{"formula": "Sc-Mn-Fe-Al compound Sc8MnFeAl6", "sg": "#139", "xc": "PET-OMat-S (machine-learned potential)", "transverse elastic wave velocity in the polycrystal [km/s]": 3.541, "Debye temperature from elastic constants [K]": 444.4}
{"formula": "Ta-Mn-Ni-Rh compound TaMnNi5Rh", "sg": "#47", "xc": "MACE-MPA-0 (machine-learned potential)", "transverse elastic wave velocity in the polycrystal [km/s]": 3.094, "Debye temperature from elastic constants [K]": 443.5}
{"formula": "La4Pt2Pd2As3P", "sg": "#44", "xc": "MACE-MPA-0 (machine-learned potential)", "transverse elastic wave velocity in the polycrystal [km/s]": 1.979, "Debye temperature from elastic constants [K]": 234.2}
{"formula": "lanthanum gallium aluminum silicide La2GaAl4Si", "sg": "#38", "xc": "PET-MAD-S 1.6 (machine-learned potential)", "transverse elastic wave velocity in the polycrystal [km/s]": 2.866, "Debye temperature from elastic constants [K]": 339.2}
{"formula": "Fe-Co-Al-Ga compound Fe4Co6AlGa", "sg": "#12", "xc": "MACE-MPA-0 (machine-learned potential)", "transverse elastic wave velocity in the polycrystal [km/s]": 3.490, "Debye temperature from elastic constants [K]": 509.9}
{"formula": "CdPbHg2Zn2S6", "sg": "#1", "xc": "PET-OMAD-S+D3(BJ) (machine-learned potential)", "transverse elastic wave velocity in the polycrystal [km/s]": 1.773, "Debye temperature from elastic constants [K]": 218.3}
{"formula": "Cd3ZnSe3Te", "sg": "Cm", "xc": "PBEsol", "transverse elastic wave velocity in the polycrystal [km/s]": 1.701, "Debye temperature from elastic constants [K]": 187.6}
{"formula": "Ru3CoRh2Al6", "sg": "Cmmm", "xc": "r²SCAN", "transverse elastic wave velocity in the polycrystal [km/s]": 3.998, "Debye temperature from elastic constants [K]": 563.0}
{"formula": "Ba4SnPbBi5", "sg": "Pm", "xc": "PET-OMat-S (machine-learned potential)", "transverse elastic wave velocity in the polycrystal [km/s]": 1.316, "Debye temperature from elastic constants [K]": 128.6}
{"formula": "lanthanum gold oxide LaAuO3", "sg": "#11", "xc": "PBEsol", "transverse elastic wave velocity in the polycrystal [km/s]": 1.986, "Debye temperature from elastic constants [K]": 267.4}
{"formula": "BaCaMo2O8", "sg": "I-4", "xc": "PET-OMAD-S (machine-learned potential)", "transverse elastic wave velocity in the polycrystal [km/s]": 2.469, "Debye temperature from elastic constants [K]": 336.5}
{"formula": "Al2Ga2PSb3", "sg": "#38", "xc": "PBEsol", "transverse elastic wave velocity in the polycrystal [km/s]": 2.595, "Debye temperature from elastic constants [K]": 288.0}
{"formula": "Ca6SeTe4S", "sg": "#12", "xc": "PET-OMat-S (machine-learned potential)", "transverse elastic wave velocity in the polycrystal [km/s]": 2.563, "Debye temperature from elastic constants [K]": 272.0}
{"formula": "Nb-W-Rh-Al compound Nb2WRh3Al6", "sg": "#65", "xc": "r²SCAN", "transverse elastic wave velocity in the polycrystal [km/s]": 3.371, "Debye temperature from elastic constants [K]": 457.5}
{"formula": "Mo-Cu-Rh-Al compound Mo10CuRhAl4", "sg": "#121", "xc": "PET-OMAD-S (machine-learned potential)", "transverse elastic wave velocity in the polycrystal [km/s]": 3.458, "Debye temperature from elastic constants [K]": 469.3}
{"formula": "Cu4MnHgGe2Te8", "sg": "#38", "xc": "SevenNet-0 (machine-learned potential)", "transverse elastic wave velocity in the polycrystal [km/s]": 1.375, "Debye temperature from elastic constants [K]": 150.9}
{"formula": "Ag-Pt-Cu compound AgPtCu10", "sg": "#139", "xc": "r²SCAN", "transverse elastic wave velocity in the polycrystal [km/s]": 2.034, "Debye temperature from elastic constants [K]": 296.1}
{"formula": "La4Co3PdGe4N4", "sg": "#121", "xc": "PET-OMat-S (machine-learned potential)", "transverse elastic wave velocity in the polycrystal [km/s]": 2.881, "Debye temperature from elastic constants [K]": 375.7}
{"formula": "Rb4In4Po3Te", "sg": "#8", "xc": "PET-MAD-S 1.6 (machine-learned potential)", "transverse elastic wave velocity in the polycrystal [km/s]": 1.437, "Debye temperature from elastic constants [K]": 137.8}
{"formula": "calcium lanthanum platinum silicide CaLa3Pt2Si2", "sg": "#6", "xc": "PET-OMAD-S (machine-learned potential)", "transverse elastic wave velocity in the polycrystal [km/s]": 1.741, "Debye temperature from elastic constants [K]": 200.3}
{"formula": "Zr4CN2O", "sg": "Cmmm", "xc": "SevenNet-0 (machine-learned potential)", "transverse elastic wave velocity in the polycrystal [km/s]": 3.520, "Debye temperature from elastic constants [K]": 505.6}
{"formula": "Ni4AgPdSn8", "sg": "C2/m", "xc": "MACE-MPA-0 (machine-learned potential)", "transverse elastic wave velocity in the polycrystal [km/s]": 2.051, "Debye temperature from elastic constants [K]": 250.8}
{"formula": "aluminum indium vanadium oxide AlInV2O8", "sg": "#12", "xc": "PBEsol", "transverse elastic wave velocity in the polycrystal [km/s]": 3.590, "Debye temperature from elastic constants [K]": 517.0}
{"formula": "Ti4Mn2Rh4Au2Al3Ga", "sg": "#42", "xc": "PET-OMat-S (machine-learned potential)", "transverse elastic wave velocity in the polycrystal [km/s]": 2.730, "Debye temperature from elastic constants [K]": 374.2}
{"formula": "ordered V2Al0.5Ga2.5", "sg": "#1", "xc": "PET-MAD-S 1.6 (machine-learned potential)", "transverse elastic wave velocity in the polycrystal [km/s]": 3.166, "Debye temperature from elastic constants [K]": 432.5}
{"formula": "Ba-Zn-Ag-Pb compound Ba2ZnAgPb2", "sg": "#12", "xc": "SevenNet-l3i5 (machine-learned potential)", "transverse elastic wave velocity in the polycrystal [km/s]": 1.372, "Debye temperature from elastic constants [K]": 140.6}
{"formula": "Be3HgTe3S", "sg": "#160", "xc": "r²SCAN", "transverse elastic wave velocity in the polycrystal [km/s]": 2.312, "Debye temperature from elastic constants [K]": 268.5}
{"formula": "ZrTi4Co", "sg": "P4/mmm", "xc": "PBEsol", "transverse elastic wave velocity in the polycrystal [km/s]": 2.861, "Debye temperature from elastic constants [K]": 378.0}
{"formula": "Sc6GeTe4S", "sg": "#12", "xc": "r²SCAN", "transverse elastic wave velocity in the polycrystal [km/s]": 2.788, "Debye temperature from elastic constants [K]": 321.3}
{"formula": "Cr-Pd-Rh compound Cr12Pd3Rh", "sg": "#202", "xc": "PET-OMat-S (machine-learned potential)", "transverse elastic wave velocity in the polycrystal [km/s]": 2.684, "Debye temperature from elastic constants [K]": 382.9}
{"formula": "Pd-Pt-Au-Ag compound Pd2PtAu7Ag", "sg": "#8", "xc": "EAM (force field)", "transverse elastic wave velocity in the polycrystal [km/s]": 1.376, "Debye temperature from elastic constants [K]": 182.9}
{"formula": "Li-Ag-Sc-Bi compound LiAg5Sc2Bi4", "sg": "#12", "xc": "PET-MAD-S 1.6 (machine-learned potential)", "transverse elastic wave velocity in the polycrystal [km/s]": 1.420, "Debye temperature from elastic constants [K]": 168.5}